{"formula": "Sn3GeO5", "sg": "P21", "xc": "r²SCAN shifted to the HSE06 gap", "refractive index at 589 nm (along b)": 2.46, "refractive index at 589 nm (at 7° from c)": 2.49, "refractive index at 589 nm (nearly perpendicular to the bc plane)": 2.53}
{"formula": "TlBi₂O₄Cl", "sg": "P4/mmm", "xc": "r²SCAN", "hole mass (in the ab plane) [m_e]": 0.74, "hole mass (along c) [m_e]": 6.8}